compound & symmetry & method & result \\
\hline
Ag7 Ba2 Zn1 & P-4m2 & r2SCAN & mean Bader charge (Ba) 1.32 e; mean Bader charge (Ag) -0.38 e; mean Bader charge (Zn) 0.01 e \\
B2 Ni13 Tm3 & P6/mmm & r2SCAN & mean Bader charge (Tm) 1.65 e; mean Bader charge (Ni) -0.33 e; mean Bader charge (B) -0.32 e \\
Y3Cu4Zn4 & Immm & r2SCAN & mean Bader charge (Y) 1.71 e; mean Bader charge (Cu) -0.86 e; mean Bader charge (Zn) -0.42 e \\
Mg1 Rb1 Sc1 Te3 & P2$_{1}$/m & r2SCAN+rVV10 & mean Bader charge (Rb) 0.80 e; mean Bader charge (Mg) 1.60 e; mean Bader charge (Sc) 1.71 e; mean Bader charge (Te) -1.37 e \\
As1 Ca1 Co2 P1 & I4mm & r2SCAN & mean Bader charge (Ca) 1.40 e; mean Bader charge (Co) 0.03 e; mean Bader charge (As) -0.69 e; mean Bader charge (P) -0.77 e \\
Ir1 Li1 & P-6m2 & r2SCAN & mean Bader charge (Li) 0.85 e; mean Bader charge (Ir) -0.85 e \\
MnNi9Al2 & P4/mmm & r2SCAN & mean Bader charge (Mn) 0.69 e; mean Bader charge (Ni) -0.53 e; mean Bader charge (Al) 2.04 e \\
Al1 Mg1 Ni1 Rh1 & F-43m & r2SCAN & mean Bader charge (Mg) 1.60 e; mean Bader charge (Ni) -1.06 e; mean Bader charge (Rh) -2.25 e; mean Bader charge (Al) 1.71 e \\
Cs1 F6 Hg1 Rb2 & P2$_{1}$/c & r2SCAN & mean Bader charge (Cs) 0.93 e; mean Bader charge (Rb) 0.91 e; mean Bader charge (Hg) 1.59 e; mean Bader charge (F) -0.72 e \\
H8 K2 Mg3 & C2/m & r2SCAN & mean Bader charge (K) 0.82 e; mean Bader charge (Mg) 1.67 e; mean Bader charge (H) -0.83 e \\
manganese & Im-3m & r2SCAN & mean Bader charge (Mn) 0.00 e \\
Ga9 La1 Pd3 & C2/m & r2SCAN & mean Bader charge (La) 1.44 e; mean Bader charge (Pd) -0.69 e; mean Bader charge (Ga) 0.07 e \\